DFT results

the reaction Co(acac)3* → Co(CH3C(O)CHC(CH2)O)(acac)2* + H* on Si-terminated CoSi2(111) precovered with 6.1 Co per nm², 1.49 nm² cell, acac: acetylacetonate
functional: r2SCAN+rVV10//rev-vdW-DF2
remark: the same calculation in rev-vdW-DF2 missed its lab check on clean surfaces' barriers; may include the slab's own magnetism; the barrier may be too high, as the path starts above the reactants' lowest state
reaction barrier measured from the adsorbed reactant: 0.57 eV

reaction Ru(PhEt)(chd)* → Ru(cyclo[CH2CHCHCHCHCH])(PhEt)* + H* on Ru(10-15) precovered with 1.2 PhEt per nm², 1.69 nm² cell, PhEt: ethylbenzene, chd: 1,3-cyclohexadiene
functional: rev-vdW-DF2
remark: this method missed its lab check on clean surfaces' barriers; an adsorbate's ring lies on the surface, and has nearly left its metal
reaction barrier measured from the adsorbed reactant: 0.38 eV

reaction Ru(C6H6)(chd)* → Ru(chd)* + C6H6* on Al-terminated RuAl(100) precovered with 22.3 Ru per nm², 1.61 nm² cell, chd: 1,3-cyclohexadiene
functional: RPBE//rev-vdW-DF2
remark: the surface itself rearranges; an adsorbate's ring lies on the surface, and has nearly left its metal; it may split as it lands; the saddle has no imaginary mode on a rigid slab; the program warned about an electronic state; the search may have missed a lower arrangement of the layer; an earlier saddle may be higher
reaction barrier measured from the adsorbed reactant: 0.07 eV

reaction Al(CH3CH(CH2)CH3)(iPr-amd)* → Al(CH3CH(CH2)CH3)* + iPr-amd* on Al/Cu-terminated θ-CuAl2(101), iPr-amd: N,N'-diisopropylacetamidinate
functional: rev-vdW-DF2
remark: this method missed its lab check; the barrier may be too low, as DFT didn't follow the whole path
reaction barrier measured from the adsorbed reactant: 1.16 eV

CCCHCHCO* dissociation into CHCHCC* and CO* on Rh(100)
functional: r2SCAN+rVV10//rev-vdW-DF2
remark: the same calculation in rev-vdW-DF2 missed its lab check
reaction barrier measured from the adsorbed reactant: 0.66 eV

the reaction Sc(acac)3* → Sc(acac)2* + acac* on Al/Sc-terminated Al3Sc(111) precovered with 10.3 Sc per nm², 2.03 nm² cell, acac: acetylacetonate
functional: RPBE//rev-vdW-DF2
remark: the surface itself rearranges; it may split as it lands; the saddle has no imaginary mode on a rigid slab
reaction barrier measured from the adsorbed reactant: 0.64 eV

reaction MoCp2Cl2* → MoCpCl2* + (Cp)* on Mo(110) precovered with 3.4 C2H5 per nm², surface cell area 1.75 nm²
functional: rev-vdW-DF2
remark: this method missed its lab check on clean surfaces' barriers; an adsorbed state may be short-lived; it may split as it lands; only an estimate, as no saddle converged
reaction barrier measured from the adsorbed reactant: 0.86 eV

C2H5* → C2H4* + H* on Al/Cu-terminated η2-CuAl(001) (axes b < c < a)
functional: r2SCAN+rVV10//rev-vdW-DF2
remark: the same calculation in rev-vdW-DF2 missed its lab check
reaction barrier measured from the adsorbed reactant: 1.39 eV

conversion of surface-bound N2H4 to surface-bound NH2NH and one H adatom on Ir(111) with acac preadsorbed at an areal density of 3.1 nm⁻², 1.61 nm² cell, acac: acetylacetonate
functional: RPBE//rev-vdW-DF2
remark: the layer rearranges into a higher form than its reference, and a lower one may exist; the layer has a lower arrangement that the search missed; the barrier may be too high, as the path starts above the reactants' lowest state; the search may have missed a lower arrangement of the layer
reaction barrier measured from the adsorbed reactant: 1.06 eV

the reaction Pt(CH2CHCH2)* → Pt(CH2CCH2)* + H* on Pt(111)
functional: rev-vdW-DF2
remark: this method missed its lab check
reaction barrier measured from the adsorbed reactant: 1.07 eV

reaction Al(Me-amd)Cl* → AlCl* + Me-amd* on Al-terminated Ni2Al3(10-11), Me-amd: N,N'-dimethylacetamidinate
functional: rev-vdW-DF2
remark: this method missed its lab check
reaction barrier measured from the adsorbed reactant: 0.77 eV

loss of one O atom from adsorbed CH2CHCH2O to the Ni(111) surface, leaving CH2CHCH2* and O*
functional: r2SCAN+rVV10//rev-vdW-DF2
remark: the same calculation in rev-vdW-DF2 missed its lab check
reaction barrier measured from the adsorbed reactant: 0.66 eV

hydrogen loss from adsorbed CH3CH (CH3CH* → CH2CH* + H*) on the Si/Ti-terminated C54-TiSi2(131) slab with bulk axes a < b < c
functional: optB88-vdW//rev-vdW-DF2
remark: the same calculation in rev-vdW-DF2 missed its lab check
reaction barrier measured from the adsorbed reactant: 0.69 eV

reaction NiCp(NO)* → Ni(NO)* + (Cp)* on Al/Ni-terminated NiAl(110) precovered with 12.8 Al per nm², surface cell area 0.94 nm²
functional: optB88-vdW//rev-vdW-DF2
remark: the same calculation in rev-vdW-DF2 missed its lab check on clean surfaces' barriers; the surface itself rearranges
reaction barrier measured from the adsorbed reactant: 0.01 eV
apparent activation energy relative to the gas-phase reactant: -3.57 eV

the reaction Ta(NH)Cl4* → TaCl4* + NH* on N-terminated ε-TaN(10-11)
functional: RPBE//rev-vdW-DF2
remark: a bond is so stretched that an adsorbate may be little more than its pieces; the saddle has no imaginary mode on a rigid slab; the barrier may be too low, as DFT didn't follow the whole path
reaction barrier measured from the adsorbed reactant: 0.70 eV

reaction NiCp(NO)* → Ni(NO)* + (Cp)* on Ni/Si-terminated NiSi(111) precovered with 4.3 I per nm², surface cell area 1.16 nm²
functional: optB88-vdW//rev-vdW-DF2
remark: the same calculation in rev-vdW-DF2 missed its lab check on clean surfaces' barriers; the layer rearranges into a higher form than its reference, and a lower one may exist; the saddle has no imaginary mode on a rigid slab; DFT didn't follow the whole path; the saddle is mainly another motion than the bond's breaking; further bonds break past the saddle
reaction barrier measured from the adsorbed reactant: 1.68 eV

SiBr3I(ads) → SiBr2I(ads) + Br(ads) on Si-terminated Mo5Si3(110)
functional: rev-vdW-DF2
remark: this method missed its lab check; DFT didn't follow the whole path
reaction barrier measured from the adsorbed reactant: 0.10 eV
apparent activation energy relative to the gas-phase reactant: -0.69 eV

reaction Ti(N(CH3)2)2Cl* → Ti(N(CH3)2)2* + Cl* on Si/Ti-terminated Ti5Si3(0001)
functional: optB88-vdW//rev-vdW-DF2
remark: the same calculation in rev-vdW-DF2 missed its lab check; the program warned about an electronic state
reaction barrier measured from the adsorbed reactant: 0.54 eV

CHNC_ads → CH_ads + CN_ads on ScSi(010) (Sc/Si-term., c < a < b)
functional: optB88-vdW//rev-vdW-DF2
remark: the same calculation in rev-vdW-DF2 missed its lab check
reaction barrier measured from the adsorbed reactant: 0.85 eV

reaction Pt(CH2CHCH2)2* → Pt(CH2CHCH2)(CH2CHCH)* + H* on Si-terminated PtSi(011) (axes b < a < c) precovered with 3.8 CH3 per nm², surface cell area 1.58 nm²
functional: rev-vdW-DF2
remark: this method missed its lab check on clean surfaces' barriers; the layer rearranges into a higher form than its reference, and a lower one may exist; the barrier may be too high, as the path starts above the reactants' lowest state; the barrier may be too low, as DFT didn't follow the whole path
reaction barrier measured from the adsorbed reactant: 1.38 eV

reaction ZrBr* → Zr* + Br* on Al-terminated D023-ZrAl3(110)
functional: RPBE//rev-vdW-DF2
reaction barrier measured from the adsorbed reactant: 1.19 eV

reaction Mo(N(CH3)2)2N* → Mo(N(CH3)2)2* + N* on Mo/N-terminated β-Mo2N(001)
functional: r2SCAN+rVV10//rev-vdW-DF2
remark: the same calculation in rev-vdW-DF2 missed its lab check
reaction barrier measured from the adsorbed reactant: 1.51 eV

reaction NiCp(NO)* → Ni(cyclo[CCHCHCHCH])(NO)* + H* on Ni-terminated δ-Ni2Si(100) (axes b < a < c) precovered with 2.9 N(CH3)2 per nm², surface cell area 1.05 nm²
functional: rev-vdW-DF2
remark: this method missed its lab check on clean surfaces' barriers; the layer rearranges into a higher form than its reference, and a lower one may exist; an adsorbate's ring lies on the surface, and has nearly left its metal; the surface itself rearranges
reaction barrier measured from the adsorbed reactant: 1.11 eV

reaction NH* → H* + N* on Al/Co-terminated CoAl(110) precovered with 14.3 Al per nm², surface cell area 0.91 nm²
functional: r2SCAN+rVV10//rev-vdW-DF2
remark: the same calculation in rev-vdW-DF2 missed its lab check on clean surfaces' barriers; the slab's lower magnetic state isn't used
reaction barrier measured from the adsorbed reactant: 1.80 eV
transition-state energy relative to that on the clean surface, both referenced to the gas phase: -0.45 eV

W(cyclo-CCHCHCHCHCH)* → W* + cyclo-CCHCHCHCHCH* on W(110)
functional: rev-vdW-DF2
remark: this method missed its lab check; an adsorbate's ring lies on the surface, and has nearly left its metal
reaction barrier measured from the adsorbed reactant: 0.81 eV